DFT results

We ran r2SCAN on PdAl in Pmmn, #59 (keeping the NiAl lattice) (remark: without LO-TO splitting) and found that its top zone-centre optical mode is 444 cm-1. We ran LDA on NiPt4Al5 in P4/mmm (remark: doubtful: it includes the strain energy of another functional's geometry) and found that its E_f is -0.88 eV/atom. We ran r2SCAN on Ru3Sb2 in P-3m1, #164 and found that its atomic volume is 17.8 Å³ per atom. We ran HSE12s on MoAl2 in Cmmm and found that its Debye temperature from elastic constants is 545.6 K.